Computed values

orthorhombic La₂PtCu₃ (Pmm2, no. 25)
functional: r²SCAN
V/N: 21.2 Å3/atom

Ga2SnSiSe2 (R3m)
functional: rVV10
V/N: 27.0 Å3/atom

WMo2Mn (F-43m)
functional: GGA-PBEsol
V/N: 14.2 Å3/atom

monoclinic VPd (P2/m, no. 10)
functional: LDA
V/N: 13.3 Å3/atom